We ran PBEsol on r2SCAN+rVV10 geometries on Be-alloyed rock-salt SrO containing 2 Be in place of Sr per 16 formula units (unstressed P-1 structure, one quasi-random configuration, a ≤ b ≤ c in pseudocubic notation) (remark: not checked against measurements) and found that its ⟨Z*aa⟩ of Be is 1.67 e, its site-averaged b-axis Born effective charge of beryllium is 1.56 e, its average dynamical effective charge of beryllium in the c direction is 1.51 e, its ⟨Z*aa⟩ of Sr is 2.40 e, its site-averaged b-axis Born effective charge of strontium is 2.41 e and its average dynamical effective charge of strontium in the c direction is 2.42 e.